Formula	Symmetry	Functional	Remark	Mixing enthalpy with respect to Pm-3n Ta3Sn and Pm-3n Ta3In [meV per atom]
Ta6InSn	Pm-3, no. 200	DFT-PBEsol	doubtful: the cell and its end members may not have kept one structure	4.655